First-principles data

When Mg3Zn5O8 (P3m1) (+2% biaxial strain in the (11-20) plane) is calculated with MACE-MPA-0+D3(BJ) (machine-learned potential), the mean atomic volume is 12.3 Å³/atom.
We ran rigid-ion Morse (force field) on Mg3Zn4O7 (R3m) and found that its mean atomic volume is 11.8 Å³/atom.
We ran DFT-PBEsol on Ru3Pt (Pm-3m) and found that its mean atomic volume is 13.7 Å³/atom.
When CuNiVF6 (P42nm) is calculated with PBE+U, the mean atomic volume is 12.3 Å³/atom.